Computed values

When NiSb (P63/mmc) is measured, the density is 8.1 g/cm³ (breithauptite). At the r2SCAN+rVV10 level, hexagonal nickel monoantimonide shows a calculated density of 8.85 g cm⁻³, a cohesion energy of 4.13 eV/atom and a total DOS at the Fermi energy of 0.417 per eV per atom.
At the DFT-r2SCAN level, Y4MnFe2GaO12 [P2_1/c] shows a calculated density of 5.82 g cm⁻³, an energy above the lowest-energy combination of other phases of 20 meV per atom and a cohesion energy of 6.20 eV/atom.
According to r2SCAN+U, BaLa2MnO6 [Immm] has a calculated density of 6.08 g cm⁻³ and an energy above the lowest-energy combination of other phases of 80 meV per atom.
According to DFT-r2SCAN, MnAlSi2 [Pnma] has a calculated density of 4.35 g cm⁻³, an energy above the lowest-energy combination of other phases of 146 meV per atom, a cohesion energy of 4.13 eV/atom and a total DOS at the Fermi energy of 0.20 per eV per atom.